Simulation summary

The (10-10) face of α-Ta<sub>2</sub>C (P-3m1) (10.7 Å film) was studied in PBEsol, where its surface energy per unit area equals 3.9 J m-2.